Compound, Space group, Method, K0 [GPa]
CuGaCl4, P2/m, PBE+D3(BJ), 24
Fe2PtNi, R-3m, SevenNet-0 (machine-learned potential), 194
AgCu3O2, R-3m, MACE-MPA-0+D3(BJ) (machine-learned potential), 91
NiTi2, Fm-3m, PBE, 118
Na2PdAs2, Cmcm, PBEsol, 29
InB3N4, P-43m, LDA, 292
CdHgSe2, P-4m2, PET-OMat-S (machine-learned potential), 42
CdCoF4, Cmmm, PBEsol, 102
Zr2TiN2O, I4/mmm, SevenNet-l3i5 (machine-learned potential), 249
W5Mo2, Fmmm, EAM (force field), 298
MoSn2, P6222, PBE, 117
Y2Ge2O7 (yttrium pyrogermanate), C2/m, PET-OMAD-S (machine-learned potential), 125